First-principles data

cubic ZnSe(110) on top of monoclinic Bi₂In₄S₉(001)
functional: r²SCAN+rVV10 with HSE06 band edges
remark: this method missed its lab check
conduction offset (film less substrate): 0.67 eV

cubic PbS(110) on top of post-perovskite CaPtO₃(110)
functional: r²SCAN+rVV10 with HSE06 band edges
remark: this method missed its lab check
conduction offset (film less substrate): -2.17 eV

P4/nmm PbBrF(001) on P42/nmc HfO2(001)
functional: r²SCAN+rVV10 with HSE06 band edges
remark: this method missed its lab check
conduction offset (film less substrate): -1.82 eV

tetragonal Pb₂ZrTiO₆(100) [perovskite (110)] on top of perovskite YScO₃(001)
functional: r²SCAN+rVV10 with HSE06 band edges
remark: this method missed its lab check
conduction offset (film less substrate): -2.59 eV

cubic BN(110) on top of rhombohedral GeSb₂Te₄(0001)
functional: r²SCAN+rVV10 with HSE06 band edges
remark: this method missed its lab check
conduction offset (film less substrate): 2.43 eV

cubic PbS(100) on top of cubic CrN(100)
functional: r²SCAN+rVV10 with HSE06 band edges
conduction offset (film less substrate): -1.32 eV

trigonal HfS₂(0001) on top of cubic PbS(111)
functional: r²SCAN+rVV10 with HSE06 band edges
remark: this method missed its lab check
conduction offset (film less substrate): -0.22 eV

orthorhombic PdSe₂(001) on top of tetragonal PrSF(001)
functional: r²SCAN+rVV10 with HSE06 band edges
remark: 4f levels left out; this method missed its lab check
conduction offset (film less substrate): 0.02 eV

rhombohedral GeSb₂Te₄(0001) on top of cubic Si(111)
functional: r²SCAN+rVV10 with HSE06 band edges
remark: this method missed its lab check
conduction offset (film less substrate): -0.40 eV

cubic PbS(110) on top of rhombohedral RbErO₂(10-14)
functional: r²SCAN+rVV10 with HSE06 band edges
remark: 4f levels left out; this method missed its lab check
conduction offset (film less substrate): -2.86 eV

cubic PbS(110) on top of chalcopyrite CuAlTe₂(110)
functional: r²SCAN+rVV10 with HSE06 band edges
remark: this method missed its lab check
conduction offset (film less substrate): -1.90 eV

rhombohedral ZnTiO₃(0001) on top of orthorhombic TlI(010)
functional: r²SCAN+rVV10 with HSE06 band edges
conduction offset (film less substrate): 0.61 eV

orthorhombic CaH₂(001) on top of tetragonal AlInAs₂(001) [zincblende (100)]
functional: r²SCAN+rVV10 with HSE06 band edges
remark: this method missed its lab check
conduction offset (film less substrate): 0.60 eV

Cmcm MgTi2O5(110) on I23 Bi12GeO20(100)
functional: r²SCAN+rVV10 with HSE06 band edges
conduction offset (film less substrate): 0.83 eV

tetragonal BaTiO₃(100) on top of cubic PbS(110)
functional: r²SCAN+rVV10 with HSE06 band edges
remark: this method missed its lab check
conduction offset (film less substrate): 0.41 eV

orthorhombic SrBi₂Ta₂O₉(100) on top of orthorhombic Bi₂GeO₅(100)
functional: r²SCAN+rVV10 with HSE06 band edges
remark: this method missed its lab check
conduction offset (film less substrate): 0.24 eV

monoclinic Bi₂Se₃O₁₀(110) on top of trigonal Se(10-10)
functional: r²SCAN+rVV10 with HSE06 band edges
remark: this method missed its lab check
conduction offset (film less substrate): 0.80 eV

trigonal HfS₂(0001) on top of cubic PbSe(100)
functional: r²SCAN+rVV10 with HSE06 band edges
remark: this method missed its lab check
conduction offset (film less substrate): -0.02 eV

P4/nmm BiOCl(001) on Fd-3m La2Sn2O7(100)
functional: r²SCAN+rVV10 with HSE06 band edges
remark: this method missed its lab check
conduction offset (film less substrate): -1.88 eV

orthorhombic PdSe₂(001) on top of monoclinic ZrSe₃(101)
functional: r²SCAN+rVV10 with HSE06 band edges
conduction offset (film less substrate): 0.15 eV

Fm-3m PbF2(111) on R-3m RbLaS2(0001)
functional: r²SCAN+rVV10 with HSE06 band edges
remark: this method missed its lab check
conduction offset (film less substrate): -1.66 eV

I-42d ZnSnP2(110) on F-43m SiGe(110)
functional: r²SCAN+rVV10 with HSE06 band edges
remark: not checked against measurements
conduction offset (film less substrate): 0.12 eV

cubic PbSe(100) on top of SiO₂(001) [P4₁2₁2]
functional: r²SCAN+rVV10 with HSE06 band edges
remark: this method missed its lab check
conduction offset (film less substrate): -3.50 eV

P21/c As2Se3(010) on Fm-3m PbSe(110)
functional: r²SCAN+rVV10 with HSE06 band edges
remark: this method missed its lab check
conduction offset (film less substrate): 0.60 eV

rhombohedral NaYS₂(0001) on top of trigonal CaMg₂Bi₂(0001)
functional: r²SCAN+rVV10 with HSE06 band edges
remark: this method missed its lab check
conduction offset (film less substrate): -0.13 eV

Pnma Bi2S3(100) on Pnma Sb2S3(100)
functional: r²SCAN+rVV10 with HSE06 band edges
conduction offset (film less substrate): -0.60 eV

P-4m2 AlInP2(112) [zincblende (110)] on F-43m SiGe(110), fit 2
functional: HSE06
remark: not checked against measurements
conduction offset (film less substrate): 0.28 eV

Pbam Ca2SnO4(010) on I4/mmm Bi2O2Se(112)
functional: r²SCAN+rVV10 with HSE06 band edges
conduction offset (film less substrate): 0.95 eV

tetragonal NbO₂(100) on top of cubic PbSe(110)
functional: r²SCAN+rVV10 with HSE06 band edges
remark: this method missed its lab check
conduction offset (film less substrate): 0.74 eV

orthorhombic Ag₂GeS₃(100) on top of β-PbF₂(111)
functional: r²SCAN+rVV10 with HSE06 band edges
remark: this method missed its lab check
conduction offset (film less substrate): -2.07 eV

orthorhombic BaH₂(001) on top of trigonal La₂O₃(0001)
functional: r²SCAN+rVV10 with HSE06 band edges
remark: this method missed its lab check
conduction offset (film less substrate): -0.48 eV

I4/mmm Bi2O2Se(101) on P63mc ZnS(10-10) [4H polytype]
functional: r²SCAN+rVV10 with HSE06 band edges
remark: this method missed its lab check
conduction offset (film less substrate): -2.27 eV